First-principles data

crystal  space group  case  theory  remark  result
Ta4TiC5  Immm  -  OFR2  -  DOS near E$_F$ (about ±0.2 eV) 0.300 states/eV per atom
Fe$_4$Al$_3$  -  (001) surface slab, ≈10-Å-thick layer, film plane {100} in the underlying cubic frame, outermost Al exchanged for Si  HISS  -  DOS near E$_F$ (about ±0.2 eV) 0.219 states/eV per atom; spin polarisation near the Fermi level 45.98 %; maximum spin magnetic moment on a single atom 2.958 Bohr magnetons
SrPtCuAl5  Imm2  (010) surface, 14.6 Å film  BEEF-vdW  -  DOS near E$_F$ (about ±0.2 eV) 0.326 states/eV per atom
Hf$_2$GaN  R3m  (11$\bar{2}$0) surface, film thickness 9.5 Å  r2SCAN+D3(BJ)-ATM  -  DOS near E$_F$ (about ±0.2 eV) 0.490 states/eV per atom
YbCr$_2$Si$_2$  I4/mmm  (100) surface, film thickness 5.6 Å  DFT-r2SCAN  4f moments left out  DOS near E$_F$ (about ±0.2 eV) 0.502 states/eV per atom; spin polarisation near the Fermi level -21.26 %; maximum spin magnetic moment on a single atom 3.639 Bohr magnetons
CoPd$_2$  Immm  -  DFT-r2SCAN  -  DOS near E$_F$ (about ±0.2 eV) 0.626 states/eV per atom; avg. Fermi velocity v$_F$ 4.818 10⁵ m/s; spin polarisation near the Fermi level -60.54 %; shear modulus (VRH average) 59.25 GPa; VRH-averaged elastic modulus E 159.7 GPa; maximum spin magnetic moment on a single atom 2.247 Bohr magnetons
VW$_3$  Fm$\bar{3}$m  (110) surface, film thickness 6.6 Å  mBEEF  doubtful  DOS near E$_F$ (about ±0.2 eV) 0.979 states/eV per atom
RuCuAl$_2$  Fm$\bar{3}$m  (110) surface, film thickness 8.4 Å  DFT-r2SCAN  -  DOS near E$_F$ (about ±0.2 eV) 0.393 states/eV per atom